First-principles data

Si self-diffusion along the Σ19 (331)[1-10] symmetric tilt grain boundary in diamond-cubic Si, charge 0 | DD-PBE0 (remark: not checked against measurements) | formation energy of the Si self-interstitial atom (SIA): 2.64 eV